DFT results

DFT (PBE) run on Al₃AsP₂O₁₂ [C2, no. 5] finished: enthalpy of mixing ΔH_mix from the P3121 end members AlAsO₄ and AlPO₄ = 0.930 meV/atom